Simulation summary

Formula & Symmetry & Theory & Theoretical band-gap energy [eV] \\
\hline
AlGaSb$_2$ & R3m, no. 160 & GW (G0W0 from PBE) & 0.6 \\